First-principles data

r²SCAN+rVV10 predicts that a freestanding ZrO2 membrane with (010) faces and 6 cation layers, derived from the antipolar orthorhombic Pbca polymorph (clean slab, indexed to a 10.1 × 5.3 × 5.1 Å bulk cell) (remark: not checked against measurements) has a surface stress along the cell's 5.08 Å edge (positive if tensile) of -2.26 N/m, a surface stress perpendicular to the cell's 5.08 Å edge (positive if tensile) of -4.36 N/m and a magnitude of the shear surface stress along the cell's 5.08 Å edge of 0.00 N/m.